{"formula": "hafnium titanate (HfTiO4)", "sg": "P2/c", "experimental value": "HfTiO4 (Pbcn): density 7.21 g/cm³", "xc": "r²SCAN", "calculated density [g cm⁻³]": 7.26, "energy above the convex hull of competing phases [meV/atom]": 19, "cohesive energy [eV atom⁻¹]": 7.28}
{"formula": "CuPa2O6", "sg": "Cmce", "xc": "r²SCAN", "calculated density [g cm⁻³]": 9.32, "energy above the convex hull of competing phases [meV/atom]": 8, "cohesive energy [eV atom⁻¹]": 6.90}
{"formula": "ScCoF6", "sg": "P21/c", "xc": "r2SCAN+U", "calculated density [g cm⁻³]": 3.36}
{"formula": "CoHfB2O6", "sg": "R-3", "xc": "r2SCAN+U", "calculated density [g cm⁻³]": 5.98, "energy above the convex hull of competing phases [meV/atom]": 22}
{"formula": "Li2RhAg", "sg": "Fm-3m", "xc": "r²SCAN", "calculated density [g cm⁻³]": 7.02, "cohesive energy [eV atom⁻¹]": 2.92, "density of states at the Fermi level [per eV per atom]": 0.43}
{"formula": "scandium bismuthide (ScBi)", "sg": "P63/mmc", "case": "without spin polarization", "xc": "r²SCAN", "calculated density [g cm⁻³]": 7.62, "cohesive energy [eV atom⁻¹]": 4.01, "density of states at the Fermi level [per eV per atom]": 0.197}
{"formula": "Ga2Rh2Ba", "sg": "I4/mmm", "xc": "r²SCAN", "calculated density [g cm⁻³]": 7.71, "cohesive energy [eV atom⁻¹]": 4.43, "density of states at the Fermi level [per eV per atom]": 0.303}
{"formula": "V2Mn2Cs2O9", "sg": "R-3m", "xc": "r2SCAN+U", "calculated density [g cm⁻³]": 3.95, "energy above the convex hull of competing phases [meV/atom]": 72}
{"formula": "Sn2C3Cl4", "sg": "P-3m1", "xc": "r2SCAN+rVV10", "calculated density [g cm⁻³]": 3.33, "energy above the convex hull of competing phases [meV/atom]": 74, "cohesive energy [eV atom⁻¹]": 4.66, "density of states at the Fermi level [per eV per atom]": 0.01}
{"formula": "VW6Os", "sg": "I4/mmm", "xc": "r²SCAN", "calculated density [g cm⁻³]": 18.16, "energy above the convex hull of competing phases [meV/atom]": 84, "cohesive energy [eV atom⁻¹]": 7.57, "density of states at the Fermi level [per eV per atom]": 0.48}
{"formula": "Rh2NaB2", "sg": "Fddd", "case": "without spin polarization", "xc": "r²SCAN", "calculated density [g cm⁻³]": 5.97, "cohesive energy [eV atom⁻¹]": 5.20, "density of states at the Fermi level [per eV per atom]": 0.238}
{"formula": "SnOHBr", "sg": "C2/m", "xc": "r2SCAN+rVV10", "calculated density [g cm⁻³]": 4.88, "cohesive energy [eV atom⁻¹]": 3.61}
{"formula": "Cr2GdB6", "sg": "Immm", "xc": "r²SCAN", "calculated density [g cm⁻³]": 6.56, "energy above the convex hull of competing phases [meV/atom]": 12, "cohesive energy [eV atom⁻¹]": 5.89, "density of states at the Fermi level [per eV per atom]": 0.33}
{"formula": "TcLi2Br6", "sg": "C2/m", "xc": "r2SCAN+rVV10", "calculated density [g cm⁻³]": 4.24, "energy above the convex hull of competing phases [meV/atom]": 25, "cohesive energy [eV atom⁻¹]": 3.15}
{"formula": "PtCs2As2", "sg": "Cmcm", "xc": "r2SCAN+rVV10", "calculated density [g cm⁻³]": 6.12, "energy above the convex hull of competing phases [meV/atom]": -22, "cohesive energy [eV atom⁻¹]": 3.41}
{"formula": "LuNaSi2O6", "sg": "C2/c", "xc": "PBE", "calculated density [g cm⁻³]": 4.60, "energy above the convex hull of competing phases [meV/atom]": 1, "cohesive energy [eV atom⁻¹]": 6.20}